First-principles data

1. orthorhombic CrIr5 (Amm2, #38), neutral vacancy on the Ir sublattice (V(Ir)) (site 2 of 5), 36 atoms/cell: r2SCAN density of states within about 0.4 eV of the Fermi energy 0.896 states/eV per atom
2. orthorhombic LaAuAl (Imm2, #44): HSE12s computed band gap Eg 0.0 eV
3. hexagonal Hf2AsP (P63/mmc, #194): WC computed band gap Eg 0.0 eV
4. tetragonal Ti2WB2(100) surface (P4/mbm, #127), 6.0 Å thick film: PBEsol E_vac − EF 3.9 eV
5. tetragonal AuAlTe2 (I-42d, #122): PET-OMat-S+D3(BJ) (machine-learned potential) ΔEf -0.2 eV/atom
6. trigonal Ir3Co5Ni2 (P3m1, #156): rMS-RPBEl (remark: doubtful: it includes the strain energy of another functional's geometry) ΔEf 0.1 eV/atom
7. rhombohedral Hf5ZrVN7 (R3m, #160), C-for-N substitution (C(N)) (site 5 of 7), dopant: C, 4.76%: GAM (remark: doubtful) total spin moment per cell 4.314 μ_B
8. trigonal Zr6RhSb2 (P31m, #157), neutral Rh self-interstitial (Rh(i)), 27-atom host supercell, chemical potentials taken from the elemental phases: r2SCAN E_form 1.4 eV